According to MACE-MPA-0+D3(BJ) (machine-learned potential), YAl2CNO [R-3m] has a G_VRH of 108.8 GPa, a VRH-averaged elastic modulus E of 266.7 GPa, an elastic modulus C11 of 313.9 GPa, an elastic modulus C12 of 111.4 GPa, an elastic modulus C13 of 80.06 GPa and an elastic modulus C33 of 290.6 GPa.